Simulation summary

According to RPBE + transition-state theory with a kT/h prefactor, a C3≡Si• dangling bond near the SiO₂/4H-SiC(112̄0) interface (0.8 Å into the 4H-SiC from interface 1, total charge 0, reaction: Si-H + H′2 → Si-H′ + HH′) (remark: one path at one site in one model; an end point may not be fully relaxed; the same calculation in HSE06 missed its lab check) has a log10 of the ZPE-corrected forward rate constant in s⁻¹ at 125 °C of -20.2 and a log10 of the ZPE-corrected forward rate constant in s⁻¹ at 400 °C of -6.4.